non-crystalline HfO₂ carrying 6.7 fluorine atoms per nm² of surface, surface Hf atom (bonded to 3 O and 3 F, and to O of the adsorbate; 2.7 Å below the adsorbate-free surface's top heavy atom) beside intact adsorbed MeOH, θ = 0.84 nm⁻² by r²SCAN on r²SCAN+rVV10 geometries (remark: one small patch, and a learned potential made the glass; the surface is metastable, as it has a lower form; a bond of the surface opens) → Bader charge on Hf in the ground state 2.70 e, Hf Bader charge (core-hole state, incl. hole charge) 2.87 e